DFT results

an optimally tuned hybrid with spin-orbit coupling run on LiPSr in No. 194 finished: calculated VBM–CBM gap = 2.33 eV
r2SCANh run on Ba2InNbO6 in Fm-3m finished: net magnetic moment μ = 0.00 Bohr magnetons per atom
DFT-PBE run on Eu2Co6Be9Si2 in R-3m finished: density = 6.07 g/cm3, formation energy with respect to competing phases = 304 meV atom⁻¹, cohesive energy = 4.10 eV atom⁻¹, D(EF) = 0.90 per eV per atom
r2SCAN+rVV10 run on chalcopyrite AgAlS2 in No. 122 finished: modulus of rigidity = 19 GPa, Young's modulus = 52 GPa
r2SCAN+U run on BrClV in No. 109 finished: calculated VBM–CBM gap = 3.08 eV
DFT-PBE run on FeH7MnNa in No. 44 finished: maximum local magnetic moment = 3.40 Bohr magnetons, magnetization = 0.71 T, energy by which FM order is favored over the best competing order = 3 meV per magnetic atom
DFT-PBE run on GeLi2MgSe4 in No. 31 finished: density = 3.56 g/cm3, formation energy with respect to competing phases = -10 meV atom⁻¹, cohesive energy = 3.29 eV atom⁻¹ [expt.: GeLi2MgSe4 (orthorhombic): density = 3.686 g/cm³ (single crystal, 153 K, calculated from X-ray cell)]
anisotropic Eliashberg theory in r2SCAN run on LiNi2Si in No. 225 finished: Tc (anisotropic Eliashberg, r2SCAN) = 0.0 K